First-principles data

potassium nickel chloride (K<sub>2</sub>NiCl<sub>6</sub>) (space group #225)
functional: r2SCAN+rVV10
magnetization M: 0.0 μB/atom

MnF<sub>2</sub>·2H<sub>2</sub>O (space group #44)
functional: r2SCAN+rVV10
magnetization M: 0.0 μB/atom

CsCu3Cd2S4 (space group I-4m2)
functional: HSE06
magnetization M: 0.0 μB/atom

MnRuP (space group P-62m)
functional: PBE
magnetization M: 0.0 μB/atom